First-principles data

Si: the Si(001) surface with 1 B, 1 Cl and 2 H added, structure fd5e16; PBEsol; energy relative to the initial configuration -3.70 eV
monoclinic HfO₂ supercell containing 2 extra N and 1 extra O (model 378580); PBEsol; energy relative to the initial configuration 0.06 eV
ZrO2: monoclinic ZrO2 with 2 C and 1 Y added, and 1 Zr removed, in charge state −1, structure aeeff2; PBEsol; energy relative to the initial configuration -0.38 eV
SiC: 4H-SiC with 3 C and 1 H added, and 1 Si removed, in charge state +1, structure d67474; PBEsol; energy relative to the initial configuration -9.03 eV
BN: monolayer hexagonal BN with 1 O added, and 2 B and 1 N removed, structure 2af4b7; r2SCAN meta-GGA; energy relative to the initial configuration -0.87 eV
TiN: the TiN(001) surface with 1 N and 4 O added, structure af2cee; PBEsol; energy relative to the initial configuration 0.75 eV
C: diamond with 1 B and 1 S added, and 4 C removed, structure e8a68d; r2SCAN meta-GGA; energy relative to the initial configuration -0.35 eV
SiO2: α-quartz with 1 N and 2 Si added, and 1 O removed, in charge state −1, structure 738892; PBEsol; energy relative to the initial configuration -5.92 eV
Cu: the Cu(100) surface with 1 Cu and 2 Si added, structure 2d43f1; r2SCAN meta-GGA; energy relative to the initial configuration -0.87 eV
Ru: the Ru(0001) surface with 1 O and 2 H added, structure 6e292f; PBEsol; energy relative to the initial configuration -0.63 eV
Al2O3: α-Al2O3 with 1 C, 1 N and 1 O added, and 2 Al removed, in charge state −1, structure f7f6ba; r2SCAN meta-GGA; energy relative to the initial configuration -2.23 eV
AlN: AlN with 2 B and 1 Si added, and 2 Al removed, in charge state +2, structure c9688a; PBEsol; energy relative to the initial configuration -0.44 eV
GaN: GaN with 1 C and 1 Mg added, and 2 Ga and 1 N removed, in charge state −2, structure 50d1fc; PBEsol; energy relative to the initial configuration 0.00 eV
InAs: InAs with 4 As added, in charge state +1, structure 863adc; PBEsol; energy relative to the initial configuration -0.71 eV